DFT results

| formula | space group | functional | result |
|---|---|---|---|
| MgHfZrZn | P4mm | DFT-r2SCAN | DOS within ~0.2 eV of E<sub>F</sub> 0.690 states/eV per atom; directionally averaged bare plasma frequency 3.994 eV; intraband plasma frequency ω<sub>p</sub> (E ∥ ab) 4.033 eV; ω<sub>p</sub> ∥ c 3.916 eV; product of resistivity and electron mean free path, averaged over directions 15.09 10⁻¹⁶ Ω m²; basal-plane resistivity scaling figure of merit (ρ<sub>0λ</sub>) 15.13 10⁻¹⁶ Ω m² |
| BaZnAsH | P3m1 | MACE-MPA-0+D3(BJ) (machine-learned potential) | formation enthalpy -0.76 eV atom⁻¹ |